Simulation summary

Ba2NiC2 [P-3m1]
functional: DFT (r2SCAN)
heat of formation: -0.14 eV per atom

Cu2GaS3 [Cc]
functional: DFT (r2SCAN)
heat of formation: -0.58 eV per atom

Ga2Co2Fe2NbZr [P-4m2, tetragonal]
functional: r2SCAN+rVV10
heat of formation: -0.27 eV per atom

Fe3Li2N3 [Cm, monoclinic]
functional: DFT (r2SCAN)
heat of formation: -0.25 eV per atom

TiTa3O6 [R-3]
functional: r2SCAN+U
heat of formation: -2.84 eV per atom

ZnAl2B2ON4 [P21]
functional: DFT (r2SCAN)
heat of formation: -1.43 eV per atom

Al2RhFe [P4/mmm, tetragonal]
functional: revTPSS
heat of formation: -0.67 eV per atom

TaMgLaCaO6 [Pc, monoclinic]
functional: DFT (r2SCAN)
heat of formation: -3.40 eV per atom

Mg10Bi2Te7 [P21, monoclinic]
functional: r2SCAN+rVV10
heat of formation: -0.79 eV per atom

SnSbTe [R-3m]
functional: r2SCAN+rVV10
heat of formation: -0.17 eV per atom

Ca2SiS4 [Pnma]
functional: r2SCANh
heat of formation: -1.80 eV per atom

Zr2MgO5 [Cmcm, orthorhombic]
functional: DFT (r2SCAN)
heat of formation: -3.51 eV per atom

Ba3V4Ag3 [C2/m], no spin
functional: DFT (r2SCAN)
heat of formation: -0.09 eV per atom

TaZn2Y2N5 [C2/m, monoclinic]
functional: DFT (r2SCAN)
heat of formation: -1.07 eV per atom

Cu3PdP4O14 [P1, triclinic]
functional: r2SCAN+rVV10
heat of formation: -1.78 eV per atom

Ir2TiO6 [P42/mnm, tetragonal]
functional: DFT (r2SCAN)
heat of formation: -1.69 eV per atom

AgMn5Ge4 [Cm, monoclinic]
functional: DFT (r2SCAN)
heat of formation: -0.08 eV per atom

LuBa2O5 [P-1, triclinic]
functional: DFT (r2SCAN)
heat of formation: -2.67 eV per atom

GdHBr [R3m]
functional: r2SCAN+rVV10
heat of formation: -1.21 eV per atom

Te2Se2O3 [P1]
functional: r2SCAN+rVV10
heat of formation: -0.69 eV per atom

AlRuMnTi [F-43m, cubic]
functional: DFT (r2SCAN)
heat of formation: -0.58 eV per atom

MoSbS4 [P1, triclinic]
functional: r2SCAN+rVV10
heat of formation: -0.57 eV per atom

V(AsO4)F [C2/m]
functional: r2SCAN+U+rVV10
heat of formation: -1.97 eV per atom

beta-CoSO4
functional: r2SCANh
heat of formation: -1.54 eV per atom
observed: formation enthalpy = -867.9 kJ/mol (298 K)

Ni2P2O6·10H2O [Cm, monoclinic]
functional: r2SCAN+rVV10
heat of formation: -1.25 eV per atom

marcasite LiO2 [Pnnm, orthorhombic]
functional: r2SCAN+rVV10
heat of formation: -1.04 eV per atom

BaCu3O4 [P2/m]
functional: r2SCANh
heat of formation: -1.25 eV per atom

AlCu2Ti3 [Fd-3m, cubic]
functional: DFT (r2SCAN)
heat of formation: -0.23 eV per atom

BiIrSb [P21/c, monoclinic]
functional: DFT (r2SCAN)
heat of formation: -0.26 eV per atom

Y2La3Si5 [C2/c, monoclinic]
functional: DFT (r2SCAN)
heat of formation: -0.83 eV per atom

V2PdMgO6 [C2/m, monoclinic]
functional: r2SCAN+U
heat of formation: -2.24 eV per atom

InSc3LaN5 [P3, trigonal]
functional: DFT (r2SCAN)
heat of formation: -1.52 eV per atom